DFT results

compound, space group, system, theory, remark, "calculated direct gap Eg,dir [eV]"
Sr2AsCl(11-20) surface, R-3m, 11.1 Å film, TASK, -, 2.436
SrAgBi(11-20) surface, P6_3mc, 4.9 Å film, HISS, -, 0.705
In5GaSe3S3, Cm, "sheet, 1 layer", HSE06+D3, -, 2.558
Ca2AuN(110) surface, Cmcm, 6.8 Å film, LDA, doubtful: the gap is so narrow that the bands may be crossed or inverted, 0.332